First-principles data

HSE predicts that monoclinic InAu2Sb (Pm) (+1.5% uniaxial strain along [010]) (remark: doubtful: it relaxed to a cell whose proportions differ from the given one's by over 8%; without LO-TO splitting) has a highest phonon wavenumber at q = 0 (without LO–TO splitting) of 139 1/cm.
GGA-PBEsol gives tetragonal Ba2ZnAgN (P4/mmm) an average volume per atom of 24.9 Å^3/atom.
DFT-LDA gives rhombohedral Ta2PtCu3 (R-3m) (remark: doubtful: it includes the strain energy of another functional's geometry) a formation energy per atom of -0.05 eV/atom.
HSE predicts that tetragonal Mg2ScNi3 (P4/mmm) has a bulk modulus K of 98 GPa.
r²SCAN gives monoclinic Ga2BN2Sb (Cm) a lowest ω_opt(Γ) (< 0 if imaginary) of 12.45 1/cm.
r²SCAN predicts that tetragonal BeCuAgGeS4 (I-4) (on the lattice of BeCuAgGeSe4) has a lowest ω_opt(Γ) (< 0 if imaginary) of 55.76 1/cm.
r²SCAN predicts that rhombohedral ZnIn4P4S (R3m) (remark: without LO-TO splitting) has a highest phonon wavenumber at q = 0 (without LO–TO splitting) of 359 1/cm.
GGA-PBEsol gives SrCaRh4Sn4 (Cmmm) (-1.5% uniaxial strain along [001]) a lowest ω_opt(Γ) (< 0 if imaginary) of 47.61 1/cm.
HSE gives tetragonal AuMgCu2 (P4/mmm) an average volume per atom of 14.8 Å^3/atom.
HSE gives Au4SiP (R-3m) an average volume per atom of 18.2 Å^3/atom.
GGA-PBEsol gives Ba3CoN2O (P4/mmm) a lowest ω_opt(Γ) (< 0 if imaginary) of 45.81 1/cm.
r²SCAN gives trigonal GaAlWO6 (P-31c) a lowest ω_opt(Γ) (< 0 if imaginary) of 113.7 1/cm, an orientationally averaged electronic relative permittivity εr,∞ of 4.814, a long-wavelength index of refraction (isotropic average) of 2.194 and a signed birefringence (nε − nω) of -0.137.
SevenNet-l3i5 (machine-learned potential) predicts that Sc2FeCuCo4C2 (I4/mmm) (at 4 GPa) (remark: without LO-TO splitting) has a highest phonon wavenumber at q = 0 (without LO–TO splitting) of 623 1/cm.
HSE gives Mg6ZnSi (Pm-3) (remark: doubtful) a DOS near EF (about ±0.2 eV) of 0.203 states/eV per atom.
PET-MAD-S 1.6 (machine-learned potential) predicts that rhombohedral Mg4ZnO5 (R-3m) (at 6 GPa) has a direction-averaged lattice contribution to the thermal conductivity at 300 K of 18.59 W/m·K, an in-plane (⊥ c) lattice thermal conductivity at 300 K of 22.44 W/m·K, a c-axis κ_lat at 300 K of 10.89 W/m·K and a κl,avg (300 K, no isotope scattering) of 19.96 W/m·K.
GGA-PBEsol predicts that orthorhombic YPd (Cmcm) (-1.2% uniaxial strain along [010]) has a DOS near EF (about ±0.2 eV) of 0.654 states/eV per atom, a mean magnitude of the group velocity on the Fermi surface of 4.841 10⁵ m/s, a strain energy of 0.872 meV atom⁻¹ and a uniaxial stress (tension positive) of -1.197 GPa.
HSE predicts that rhombohedral CdB2PbO6 (R-3) (+2.4% biaxial strain in the (10-10) plane) has a computed smallest direct gap of 3.165 eV.
DFT-LDA predicts that AgSnGaF6 (P312) (-1% biaxial strain in the (11-20) plane) has a strain energy of 0.045 meV atom⁻¹ and a mean in-plane stress σ∥ (positive = tensile) of -0.073 GPa.
r²SCAN predicts that monoclinic KRbLaBiSe4 (P2/m) has a mass density of 5.026 g cm⁻³, a mean nearest-neighbour distance of 3.100 Å, a lattice parameter along the a axis of 7.588 Å, a lattice parameter b of 4.384 Å, a lattice parameter c of 8.228 Å and a ∠(a, c) of the conventional cell of 107.9 °.
GGA-PBEsol gives La2NiZn (Amm2) (+1.5% biaxial strain in the (001) plane) (remark: without LO-TO splitting) a highest phonon wavenumber at q = 0 (without LO–TO splitting) of 173 1/cm.
PBE0 predicts that SiGeS4 (P21) (remark: doubtful: it includes the strain energy of another functional's geometry) has an alloy formation enthalpy from the P21/c parent compounds SiS2 and GeS2 of -0.358 meV atom⁻¹.
AM05 predicts that Be4Mg3Se2Te5 (R3m) has an electron effective mass of 0.24 m0.
BLYP predicts that orthorhombic CaPbHf2O6 (Imm2) has an electron effective mass of 0.54 m0.
r²SCAN gives rhombohedral Ru2CoCu (R-3m) (remark: without LO-TO splitting) a highest phonon wavenumber at q = 0 (without LO–TO splitting) of 278 1/cm.